Simulation summary

Compound	Case	Method	Remark	Result
interstitial O near the interface of amorphous Al2O3 on amorphous In3GaZn2O8	2.8 Å into the amorphous In3GaZn2O8 from interface 1, bonded to 1 In + 1 O + 1 Zn at charge +2, bonded to 1 Al + 2 In + 1 Zn at charge -2	HISS	one site in one model; not converged with the cell's size; the same calculation in HSE06 missed its lab check	defect level (+1/0) above E_V of a-In3GaZn2O8 1.81 eV
oxygen-vacancy–nitrogen complex near the interface of an amorphous HfO2 film on amorphous In3GaZn2O8	0.0 Å into the amorphous HfO2 from interface 2	TASK	one site in one model; the glass itself may hold the carrier; a nearby site is lower; a lower state of another sort isn't counted; includes a wider rearrangement of the stack; the same calculation in HSE06 missed its lab check	defect level (+5/+4) above E_V of a-In3GaZn2O8 0.34 eV